Computed values

Crystal & Space group & Case & Functional & Computed smallest direct gap [eV] \\
\hline
Be1 Se2 Zn1 & P3m1 & - & GW (G₀W₀@PBE) & 3.111 \\
CaSrHf2O6 & Pmm2 & on the lattice of CaSrTi2O6 & DFT-PBE & 4.315 \\